{"formula": "Sc2NbN3(001) surface", "sg": "I4/mmm, no. 139", "xc": "r2SCAN meta-GGA", "remark": "on (001), N next to Sc, H to N and Sc", "r²SCAN barrier height Eb for dissociative chemisorption of gaseous NH3 [eV]": 0.09, "kinetic barrier to dissociation of surface-bound NH3 with the r2SCAN meta-GGA [eV]": 0.75, "ETS(NH3 dissociation, r²SCAN) [eV]": 0.095}
{"formula": "Y3Al", "sg": "Pm-3m", "case": "(111) surface", "xc": "r2SCAN meta-GGA", "remark": "on (111), with the saddle 0.21 eV below the gas", "r²SCAN barrier height Eb for dissociative chemisorption of gaseous NH3 [eV]": 0.00}
{"formula": "Sc4As2O(001) surface", "sg": "I4/mmm, no. 139", "xc": "r2SCAN meta-GGA", "remark": "on (001), next to Sc", "r²SCAN barrier height Eb for dissociative chemisorption of gaseous NH3 [eV]": 0.19, "kinetic barrier to dissociation of surface-bound NH3 with the r2SCAN meta-GGA [eV]": 1.29, "ETS(NH3 dissociation, r²SCAN) [eV]": 0.194}
{"formula": "hexagonal zirconium monoxide(11-20) surface", "sg": "P-62m, no. 189", "xc": "r2SCAN meta-GGA", "remark": "on the Zr side of (11−20), with the saddle 0.72 eV below the gas", "r²SCAN barrier height Eb for dissociative chemisorption of gaseous NH3 [eV]": 0.00}